DFT results

- Σ11 (332)[1-10] symmetric tilt grain boundary in diamond-cubic Si: DFT-PBEsol (remark: from thin grains and few k-points, so it can be tenths of an eV off; may depend on the cell's size) highest occupied level relative to the bulk valence band maximum -0.05 eV, lowest empty level relative to the bulk conduction band minimum -0.01 eV